- Ca2ZnSi3 in Imm2, #44: r²SCAN R(450 nm) 41 %, R(550 nm) 37 %, R(633 nm) 39 %, R(650 nm) 39 %
- Ag7In2Sn2 in C2/m, #12: r²SCAN R(450 nm) 73 %, R(550 nm) 73 %, R(633 nm) 75 %, R(650 nm) 75 %
- rubidium in I4/mmm, #139: r²SCAN R(450 nm) 75 %, R(550 nm) 83 %, R(633 nm) 85 %, R(650 nm) 85 %
- AgAuSn4 in P2/m, #10: r²SCAN R(450 nm) 72 %, R(550 nm) 79 %, R(633 nm) 82 %, R(650 nm) 82 %
- Ni2CuBi4 in Cmcm, #63: r2SCAN+rVV10 R(450 nm) 53 %, R(550 nm) 50 %, R(633 nm) 54 %, R(650 nm) 55 %
- SrNi2Cu3 in P6/mmm, #191: r²SCAN R(450 nm) 55 %, R(550 nm) 48 %, R(633 nm) 55 %, R(650 nm) 57 %
- Zr6NiIr5 in Immm, #71: r²SCAN R(450 nm) 42 %, R(550 nm) 44 %, R(633 nm) 50 %, R(650 nm) 52 %
- CaTaRh in P4/nmm, #129: r²SCAN R(450 nm) 36 %, R(550 nm) 47 %, R(633 nm) 48 %, R(650 nm) 47 %